Simulation summary

Calculations on the Σ37 (743)[-111] symmetric tilt grain boundary in fcc Al with RPBE (remark: the same calculation in r2SCAN missed its lab check) yield a grain-boundary energy, γ_GB of 0.479 J/m².
Calculations on the Σ57 (227)[1-10] symmetric tilt grain boundary in bcc Mo with r²SCAN (remark: this method missed its lab check) yield a grain-boundary energy γ_GB of 2.21 J/m² and an interfacial excess volume per unit area of 0.29 Å.
Calculations on the (22-45)[1-100] symmetric tilt grain boundary in hcp Ru with PBEsol (remark: the same calculation in r2SCAN missed its lab check) yield a grain-boundary energy, γ_GB of 2.120 J/m².
Calculations on the Σ21 (111) twist grain boundary in fcc Ag with r²SCAN (remark: this method missed its lab check; sensitive to the k-points) yield a grain-boundary energy, γ_GB of 0.207 J/m² and a grain boundary excess volume per unit area of 0.16 Å.
Calculations on the asymmetric 50.1° grain boundary (2 -3 0)/(-2 8 -7) (Σ39) in bcc W with r²SCAN (remark: not checked against measurements) yield a grain-boundary energy γ_GB of 2.84 J/m².
With HSE06, we obtain for the Σ5 (210)[001] symmetric tilt grain boundary in diamond-cubic Si (remark: not checked against measurements) a grain-boundary energy, γ_GB of 0.404 J/m².
With PBEsol, we obtain for the (122) twin plane in monoclinic HfO2 (remark: not checked against measurements) a grain-boundary energy, γ_GB of 1.259 J/m².
Calculations on the Σ7 (41-50) twin boundary in WC-type TaN with RPBE (remark: not checked against measurements; a lower structure may exist) yield a grain-boundary energy, γ_GB of 1.953 J/m².
With RPBE, we obtain for the (111) boundary between β-Sn grains tilted symmetrically about [1-10] (remark: the same calculation in r2SCAN missed its lab check) a grain-boundary energy, γ_GB of 0.153 J/m².
With PBEsol, we obtain for the Σ13 (510)[001] symmetric tilt grain boundary in fluorite CoSi2 (remark: not checked against measurements; may include another fault beside the boundary; a lower structure may exist; may depend on the cell's size) a grain-boundary energy, γ_GB of 1.170 J/m².
Calculations on the asymmetric 33.6° grain boundary (-2 -13 5)/(-3 -3 2) (Σ33) in fcc Au with r²SCAN (remark: not checked against measurements) yield a grain-boundary energy γ_GB of 0.44 J/m².
Calculations on the Σ59 (553)[1-10] symmetric tilt CSL boundary in Rh (fcc) with PBEsol (remark: the same calculation in r2SCAN missed its lab check) yield a grain-boundary energy, γ_GB of 1.434 J/m².
Calculations on the (31-44) twin boundary in hcp Hf with r²SCAN (remark: this method missed its lab check) yield a grain-boundary energy γ_GB of 0.994 J/m² and an interfacial excess volume per unit area of 0.11 Å.
Calculations on the Σ65 (970)[001] symmetric tilt grain boundary in bcc Ta with RPBE (remark: the same calculation in r2SCAN missed its lab check; may depend on the cell's size) yield a grain-boundary energy, γ_GB of 0.890 J/m².
Calculations on the asymmetric 56.4° tilt grain boundary about [111], (-5 9 -4)/(-18 7 11) in fcc Cu with r²SCAN (remark: not checked against measurements; a lower structure may exist; sensitive to the k-points; may depend on the cell's size) yield a grain-boundary energy γ_GB of 0.85 J/m².
With PBEsol, we obtain for the Σ19 (532) symmetric tilt boundary about [-111] in RuAl with the CsCl structure (remark: not checked against measurements; may depend on the cell's size) a grain-boundary energy, γ_GB of 1.447 J/m².